GaN(0001) with 3/4 ML NH2 and 1/4 ML NH3 on the Ga top layer, recoil ejection of NH3 from the surface, one run with NH3 recoiling as a unit at an initial 2.521 eV along the outward normal, bound to the surface by 1 N–Ga bond, its N starting 0.55 Å below the uppermost atom, 1.05 nm² supercell at 0 K by r²SCAN molecular dynamics (remark: may be off, as the trajectory didn't conserve energy well) => magnetisation integrated within the NH3 group's atomic spheres at t = 10.3 fs 0.00 μB, magnetisation integrated within the NH3 group's atomic spheres at t = 23.8 fs 0.00 μB, magnetisation integrated within the NH3 group's atomic spheres at t = 40.3 fs 0.00 μB, magnetisation integrated within the NH3 group's atomic spheres at t = 59.8 fs 0.00 μB, magnetisation integrated within the NH3 group's atomic spheres at t = 82.3 fs 0.00 μB, magnetisation integrated within the NH3 group's atomic spheres at t = 107.8 fs 0.00 μB